Calculated properties

At the r2SCAN on HSE06 geometries level, Sc on Hf's site next to W on Hf's site in monoclinic HfO2 [P21/c] (charge +2, spin 1/2, about C1 symmetry, nucleus: W with 7 O at 1.85 to 2.25 Å, part of the defect, 3.66 Å from the atom with the most spin) shows a ∫(ρ↑ − ρ↓) dV over the atom's Voronoi cell of -0.004 electrons.
At the DD-PBE0 on HSE06 geometries level, Be_Si in 3C-silicon carbide (3C polytype, charge -1, spin 1/2, about C3v symmetry, nucleus: Si with 4 C at 1.86 to 1.90 Å, 1.86 Å from the atom with the most spin, mean of 3 alike) shows a ∫(ρ↑ − ρ↓) dV over the atom's Voronoi cell of 0.006 electrons.
At the HSE level, the (Hᵢ + Sc_Hf) complex in ordered Hf₀.₅Zr₀.₅O₂ [No. 7] (polar orthorhombic phase, Hf and Zr in alternate (001) planes, charge -1, spin 1/2, about C1 symmetry, nucleus: Zr with 7 O at 2.04 to 2.29 Å, 3.55 Å from the atom with the most spin) (remark: this charge is never the stable one) shows a ∫(ρ↑ − ρ↓) dV over the atom's Voronoi cell of 0.008 electrons, a s-projected spin magnetization within the atom's PAW sphere of 0.003 electrons and a d contribution to the site's PAW-sphere spin magnetisation of 0.006 electrons.
At the PBEsol on HSE06 geometries level, Bi on Ge's site next to P on Ge's site in diamond-cubic Ge [Fd-3m] (at the measured lattice, charge +1, spin 1/2, about Cs symmetry, nucleus: Ge with 4 Ge at 2.43 to 2.44 Å, 3.76 Å from the atom with the most spin, mean of 2 alike) (remark: this charge is never the stable one) shows a ∫(ρ↑ − ρ↓) dV over the atom's Voronoi cell of 0.012 electrons.
According to PBEsol on HSE06 geometries, the (La_Zr + Cl_O) complex in monoclinic zirconium oxide [No. 14] (charge +1, spin 1/2, on the O site with 3 Zr at a mean 2.09 Å, about C1 symmetry, nucleus: Cl with 2 O at 2.35 to 2.68 Å, 3 Zr at 2.49 to 2.97 Å and 1 La at 2.84 Å, part of the defect, 2.35 Å from the atom with the most spin) (remark: this charge is never the stable one) has a ∫(ρ↑ − ρ↓) dV over the atom's Voronoi cell of 0.178 electrons.
At the r2SCAN on HSE06 geometries level, the (V_N + Sc_Ga) complex in gallium(III) nitride (charge -1, spin 1, about Cs symmetry, nucleus: Sc with 3 N at 2.11 to 2.13 Å, part of the defect and with the most spin) (remark: the ground state is unsure) shows a ∫(ρ↑ − ρ↓) dV over the atom's Voronoi cell of 0.463 electrons.